DFT (PBE) predicts that the (11-20) surface of Pb2CGe (space group R3m) (6.2 Å film) has a surface energy per unit area of -0.29 J/m^2. PET-MAD-S 1.6 (machine-learned potential) predicts that the (100) surface of Ni4GeSi (space group Pmn21) (7.5 Å film) has a surface energy per unit area of 1.88 J/m^2. DFT (PBEsol) predicts that orthorhombic WMo₂(001) surface (space group Fmmm, no. 69) (film thickness 6.6 Å) has a mean nearest-neighbour distance of 2.654 angstrom, a separation of the film's two opposite outermost atomic planes of 4.282 angstrom and a closest atom–atom distance of 2.654 angstrom. DFT (PBEsol) predicts that monoclinic Hf₂W₂N₅(010) surface (space group C2/m, no. 12) (film thickness 4.3 Å) has a mean nearest-neighbour distance of 2.047 angstrom, a separation of the film's two opposite outermost atomic planes of 2.455 angstrom and a closest atom–atom distance of 2.022 angstrom.